Formula  System  Theory  Remark  Result
gaseous ZrCl2  name: zirconium dichloride  ωB97X-D3(BJ)  -  Hirshfeld charge on the Zr atom 0.48 e; Hirshfeld charge on each Cl atom -0.24 e; Hirshfeld spin population on the Zr atom 1.93; Hirshfeld spin population on each Cl atom 0.03
gaseous Zr(CF3)(OMe)3⁺  doublet, rearranged, cation of: trimethoxo(trifluoromethyl)zirconium  ωB97X-D3(BJ)  -  Hirshfeld charge on the Zr atom 0.83 e; Hirshfeld spin population on the Zr atom 0.01
gaseous ZrCl4(AsH3)⁻  doublet, anion of: (arsine)tetrachlorozirconium  ωB97X-D3(BJ)  -  Hirshfeld charge on the Zr atom 0.28 e; least positive Hirshfeld charge on one Cl atom -0.36 e; most positive Hirshfeld charge on one Cl atom -0.32 e; Hirshfeld charge on the arsine ligand 0.07 e; Hirshfeld spin population on the Zr atom 0.76; lowest Hirshfeld spin population on one Cl atom 0.03
gaseous Zr(SiH3)(OMe)3⁻  doublet, anion of: trimethoxo(silyl)zirconium  ωB97X-D3(BJ)  -  Hirshfeld charge on the Zr atom 0.47 e; Hirshfeld charge on the silyl ligand -0.46 e; least positive Hirshfeld charge on one methoxo ligand -0.36 e; most positive Hirshfeld charge on one methoxo ligand -0.33 e; Hirshfeld spin population on the Zr atom 0.80; Hirshfeld spin population on the silyl ligand 0.10
gaseous ZrCl2(NEtMe)⁺  singlet, rearranged, cation of: dichloro(ethylmethylamido)zirconium  ωB97X-D3(BJ)  -  Hirshfeld charge on the Zr atom 0.85 e; Hirshfeld charge on each Cl atom -0.10 e
gaseous Zr(MeCp)⁺  triplet, cation of: (methylcyclopentadienyl)zirconium  ωB97X-D3(BJ)  -  Hirshfeld charge on the Zr atom 0.80 e; Hirshfeld charge on the methylcyclopentadienyl ligand 0.20 e; Hirshfeld spin population on the Zr atom 1.78; Hirshfeld spin population on the methylcyclopentadienyl ligand 0.22
gaseous Zr(SH)4⁻  doublet, anion of: tetrakis(sulfanyl)zirconium  ωB97X-D3(BJ)  -  Hirshfeld charge on the Zr atom 0.29 e; least positive Hirshfeld charge on one sulfanyl ligand -0.33 e; most positive Hirshfeld charge on one sulfanyl ligand -0.32 e; Hirshfeld spin population on the Zr atom 0.77; Hirshfeld spin population on each sulfanyl ligand 0.06
gaseous ZrF2(OH)2  name: difluorodihydroxozirconium  ωB97X-D3(BJ)  -  Hirshfeld charge on the Zr atom 0.96 e; Hirshfeld charge on each F atom -0.29 e; Hirshfeld charge on each hydroxo ligand -0.19 e
gaseous ZrO(OH)⁺  singlet, cation of: hydroxooxozirconium  ωB97X-D3(BJ)  -  Hirshfeld charge on the Zr atom 1.45 e; Hirshfeld charge on the lone O on the central Zr -0.36 e; Hirshfeld charge on the hydroxo ligand -0.09 e
gaseous ZrCl3(OtBu)⁻  doublet, anion of: (tert-butoxo)trichlorozirconium  ωB97X-D3(BJ)  -  Hirshfeld charge on the Zr atom 0.40 e; Hirshfeld charge on each Cl atom -0.36 e; Hirshfeld charge on the tert-butoxo ligand -0.31 e; Hirshfeld spin population on the Zr atom 0.84; Hirshfeld spin population on each Cl atom 0.04; Hirshfeld spin population on the tert-butoxo ligand 0.04
gaseous ZrMeF  name: fluoro(methyl)zirconium  ωB97X-D3(BJ)  a ground state's spin is unsure  Hirshfeld charge on the Zr atom 0.52 e; Hirshfeld charge on the methyl ligand -0.23 e; Hirshfeld charge on the F atom -0.29 e; Hirshfeld spin population on the Zr atom 1.93; Hirshfeld spin population on the methyl ligand 0.05; Hirshfeld spin population on the F atom 0.02
gaseous ZrF  name: zirconium monofluoride  ωB97X-D3(BJ)  a ground state's spin is unsure  Hirshfeld charge on the Zr atom 0.25 e; Hirshfeld charge on the F atom -0.25 e; Hirshfeld spin population on the Zr atom 1.00; Hirshfeld spin population on the F atom 0.00
gaseous ZrCl2Br2⁺  doublet, cation of: dibromodichlorozirconium  ωB97X-D3(BJ)  -  Hirshfeld charge on the Zr atom 0.75 e; Hirshfeld charge on each Cl atom -0.04 e; Hirshfeld charge on each Br atom 0.17 e; Hirshfeld spin population on the Zr atom -0.01; Hirshfeld spin population on each Cl atom 0.00; Hirshfeld spin population on each Br atom 0.50
gaseous Zr(iPr)Cl3  name: trichloro(isopropyl)zirconium  ωB97X-D3(BJ)  -  Hirshfeld charge on the Zr atom 0.63 e; Hirshfeld charge on the isopropyl ligand -0.06 e; Hirshfeld charge on each Cl atom -0.19 e
gaseous Zr(CH2tBu)Cl3⁺  doublet, rearranged, cation of: trichloro(neopentyl)zirconium  ωB97X-D3(BJ)  -  Hirshfeld charge on the Zr atom 0.64 e; Hirshfeld charge on each Cl atom -0.09 e; Hirshfeld spin population on the Zr atom 0.15; lowest Hirshfeld spin population on one Cl atom 0.01; highest Hirshfeld spin population on one Cl atom 0.03
gaseous ZrCl(NH2)2⁻  singlet, anion of: diamidochlorozirconium  ωB97X-D3(BJ)  -  Hirshfeld charge on the Zr atom -0.02 e; Hirshfeld charge on the Cl atom -0.38 e; least positive Hirshfeld charge on one amido ligand -0.31 e; most positive Hirshfeld charge on one amido ligand -0.29 e